{"formula": "YRbS2", "sg": "R-3m", "case": "+1% (11-20) biaxial strain", "xc": "GGA-PBEsol", "elastic strain energy [meV per atom]": 1.655, "mean biaxial stress (tension positive) [GPa]": 0.982}
{"formula": "Hf3NbO8", "sg": "P2/m", "case": "uniaxial strain ∥ [010]: +2%", "xc": "MACE-MPA-0 (machine-learned potential)", "cell volume per atom [A^3/atom]": 13}
{"formula": "CrCa4O6", "sg": "C2/c", "xc": "r²SCAN", "magnetization M [Bohr magnetons per atom]": 0.2}
{"formula": "Cu2ZnSnSe4", "sg": "I-4", "case": "on the lattice of Cu2ZnSnS4", "xc": "GGA-PBEsol", "mean nearest-neighbor separation [Å]": 2.298, "Se-site bond length averaged over the 4 nearest neighbours [Å]": 2.332}
{"formula": "NbTeSe", "case": "nanosheet", "xc": "MACE-MPA-0 (machine-learned potential)", "minimum optical phonon frequency ω_min at the Γ point (imaginary modes negative) [cm⁻¹]": 85.94}
{"formula": "Sn2Ge2SSe2Te", "sg": "Pm", "case": "at 1.5 GPa", "xc": "rev-vdW-DF2", "maximum first-shell Se–neighbour separation r_max [Å]": 2.806, "volume change [%]": -4.466}
{"formula": "PbCu2PAs", "sg": "P4mm", "xc": "DFT-LDA", "remark": "doubtful: it includes the strain energy of another functional's geometry", "heat of formation [eV per atom]": 0.1}
{"formula": "WMoSe2Te2", "sg": "P3m1", "xc": "PET-OMat-S (machine-learned potential)", "remark": "doubtful: it includes the strain energy of another functional's geometry", "heat of formation [eV per atom]": -0.3}
{"formula": "NaCuVN2", "sg": "P-4m2", "xc": "PET-OMat-S (machine-learned potential)", "remark": "without LO-TO splitting", "maximum zone-center phonon frequency (no LO-TO splitting) [cm⁻¹]": 520}
{"formula": "ZnLaPO", "sg": "P4/nmm", "xc": "PW91", "minimum optical phonon frequency ω_min at the Γ point (imaginary modes negative) [cm⁻¹]": 62.73}
{"formula": "K2AgCl3", "sg": "P-3m1", "xc": "GW (G0W0 from PBE)", "theoretical direct band gap [eV]": 4.896}
{"formula": "Zr5NbN6", "sg": "C2/m", "xc": "PET-MAD-S 1.6 (machine-learned potential)", "heat of formation [eV per atom]": -1.8}